[HSE12s] CuZnBi in F4̄3m, no. 216: DOS near E_F (about ±0.4 eV) = 0.257 states/eV per atom